{"compound": "Ca2Al2Se5", "space_group": "P-3m1, #164", "method": "LDA", "ΔH_f [eV per atom]": -1.3}
{"compound": "PbZn2O3", "space_group": "Immm, #71", "method": "r2SCAN", "ΔH_f [eV per atom]": -1.4}
{"compound": "Ti3Nb2V2", "space_group": "C2/m", "method": "HSE06", "ΔH_f [eV per atom]": 0.1}
{"compound": "CS2", "space_group": "Pbcn, #60", "method": "SevenNet-0+D3(BJ) (machine-learned potential)", "remark": "doubtful: it relaxed to a cell whose proportions differ from the given one's by over 8%", "ΔH_f [eV per atom]": 0.2}
{"compound": "Ag2AuIn", "space_group": "P4/mmm, #123", "method": "rSCAN", "remark": "doubtful: it includes the strain energy of another functional's geometry", "ΔH_f [eV per atom]": -0.1}
{"compound": "La2LuAg", "space_group": "I4/mmm, #139", "method": "HSE06", "remark": "doubtful: it includes the strain energy of another functional's geometry", "ΔH_f [eV per atom]": -0.1}
{"compound": "α-WB", "space_group": "I41/amd, #141", "method": "RPA@r²SCAN", "ΔH_f [eV per atom]": -0.4, "observed": "formation enthalpy = -0.326 eV/atom (α, tetragonal Bg α-MoB-type, 298 K)"}
{"compound": "Rb3ClBr2", "space_group": "P-3m1", "method": "LDA", "remark": "doubtful: it includes the strain energy of another functional's geometry", "ΔH_f [eV per atom]": -2.0}
{"compound": "CaPdGe", "space_group": "P21/c", "method": "PBEsol", "ΔH_f [eV per atom]": -0.8}
{"compound": "Ti2WAl2", "space_group": "C2/m, #12", "method": "PET-OMat-S (machine-learned potential)", "ΔH_f [eV per atom]": -0.2}
{"compound": "WSi3C4", "space_group": "R3m, #160", "method": "PBEsol", "ΔH_f [eV per atom]": 0.0}
{"compound": "Au4Ag4Sn", "space_group": "I4/mmm, #139", "method": "r²SCAN+SOC", "remark": "doubtful: it includes the strain energy of another functional's geometry", "ΔH_f [eV per atom]": 0.0}
{"compound": "Pd2AuNiSn4", "space_group": "P-3m1", "method": "PBEsol", "ΔH_f [eV per atom]": -0.4}
{"compound": "La2Au2Cu", "space_group": "C2/m, #12", "method": "HSE06", "ΔH_f [eV per atom]": -0.7}
{"compound": "LaFe2BiO6", "space_group": "R-3, #148", "method": "LDA", "remark": "not the ground state; doubtful: it includes the strain energy of another functional's geometry", "ΔH_f [eV per atom]": -1.8}
{"compound": "Co6ZnGe", "space_group": "P4/mmm, #123", "system": "spins ferromagnetic", "method": "HSE06", "remark": "doubtful", "ΔH_f [eV per atom]": -0.1}
{"compound": "Sr2MgSn3", "space_group": "Cm, #8", "method": "PET-OMat-S (machine-learned potential)", "ΔH_f [eV per atom]": -0.5}
{"compound": "C14H14Br2N2OZn", "space_group": "P-1", "method": "r²SCAN+D3(BJ)-ATM", "ΔH_f [eV per atom]": -0.2}
{"compound": "KHgN3O6", "space_group": "R3, #146", "method": "MACE-MPA-0 (machine-learned potential)", "ΔH_f [eV per atom]": -0.7}
{"compound": "CaPbSn2O6", "space_group": "Fm-3m, #225", "method": "WC", "remark": "doubtful: it includes the strain energy of another functional's geometry", "ΔH_f [eV per atom]": -1.8}
{"compound": "VMn2Si", "space_group": "P4/mmm, #123", "method": "PBEsol", "ΔH_f [eV per atom]": -0.5}
{"compound": "BaSr2GaO4F", "space_group": "I4/mcm, #140", "method": "LDA", "remark": "doubtful: it includes the strain energy of another functional's geometry", "ΔH_f [eV per atom]": -3.1}
{"compound": "PbMn2Cl6", "space_group": "P-31m, #162", "method": "PBEsol", "ΔH_f [eV per atom]": -1.1}
{"compound": "Li2HgSiSSe3", "space_group": "Cm, #8", "system": "Cm order with 50% unlike pairs", "method": "PBEsol", "ΔH_f [eV per atom]": -0.8}